With ωB97X-D3(BJ), we obtain for the gas-phase abstraction Cu(P(CH3)3)(acac) + NH2 → Cu(P(CH2)(CH3)2)(acac) + NH3 (acac: acetylacetonate) a bond length r(C–H) (reactant 1, reacting bond) of 1.10 Å, a Mayer's bond order for the reacting carbon-hydrogen bond in the first-listed reactant of 0.94, a q<sub>Hirshfeld</sub>(Cu) in the first reactant of 0.29 e and a Hirshfeld atomic charge of the carbon at the reaction centre in the first reactant of -0.17 e. With ωB97X-D3(BJ), we obtain for the gas-phase abstraction Sc(MeCp)3 + OH → Sc(cyclo[C(CH2)CHCHCHCH])(MeCp)2 + H2O a bond length r(C–H) (reactant 1, reacting bond) of 1.10 Å, a Mayer's bond order for the reacting carbon-hydrogen bond in the first-listed reactant of 0.96, a q<sub>Hirshfeld</sub>(Sc) in the first reactant of 0.42 e and a Hirshfeld atomic charge of the carbon at the reaction centre in the first reactant of -0.11 e.